Computed values

Within PET-OMAD-S (machine-learned potential), CrB-type vanadium monoboride (Cmcm) is found to have a formation energy from the elements of -0.90 eV atom⁻¹. When it is measured, the formation enthalpy is -33.1 kcal/mol (298 K). Within HSE06 hybrid DFT, tetragonal Pt$_8$Ru (I4/mmm) (remark: doubtful: it includes the strain energy of another functional's geometry) is found to have a formation energy from the elements of 0.02 eV atom⁻¹. Within MACE-MPA-0 (machine-learned potential), rhombohedral BiHfTe (R$\bar{3}$m) (remark: doubtful: it includes the strain energy of another functional's geometry) is found to have a formation energy from the elements of -0.40 eV atom⁻¹. Within DFT (PBEsol), hexagonal Ga$_3$ScY$_2$O$_9$ (P6$_3$) is found to have a formation energy from the elements of -2.84 eV atom⁻¹. Within DFT (PBEsol), orthorhombic PdIr$_2$Y$_3$ (Cmmm) is found to have a formation energy from the elements of -0.81 eV atom⁻¹. Within r2SCAN meta-GGA, Ni5Co3Cu3 (Cm) (remark: doubtful: it includes the strain energy of another functional's geometry) is found to have a formation energy from the elements of 0.07 eV atom⁻¹. Within r2SCAN-L, Ca2Ir4ZnGa3 (P-4m2) (remark: doubtful: it includes the strain energy of another functional's geometry) is found to have a formation energy from the elements of -0.59 eV atom⁻¹. Within HSE06+D3(BJ), monoclinic TaZr$_2$S$_6$ (C2/m) (remark: doubtful: it includes the strain energy of another functional's geometry) is found to have a formation energy from the elements of -1.61 eV atom⁻¹. HfZr2AlC (Cmc21) was studied in r2SCAN+SOC (remark: doubtful: it includes the strain energy of another functional's geometry), where its formation energy from the elements equals -0.71 eV atom⁻¹. tetragonal Fe$_2$V$_3$ (P4/mmm) was studied in SevenNet-0 (machine-learned potential), where its formation energy from the elements equals -0.17 eV atom⁻¹. triclinic B$_4$TeSe$_3$S$_4$ (P1) was studied in r2SCAN+D3(BJ), where its formation energy from the elements equals -0.25 eV atom⁻¹. orthorhombic Ni$_2$Cu$_2$AuZr (Imm2) was studied in r2SCAN meta-GGA, where its formation energy from the elements equals -0.36 eV atom⁻¹.